C54 TiSi2(001) (space group Fddd) (8.6 Å slab) was studied in DFT-PBE, where its density of states within about 0.2 eV of the Fermi energy equals 0.771 states/eV per atom.

SrLaGe4 (space group P6/mmm) was studied in revPBE, where its density of states within about 0.2 eV of the Fermi energy equals 0.476 states/eV per atom.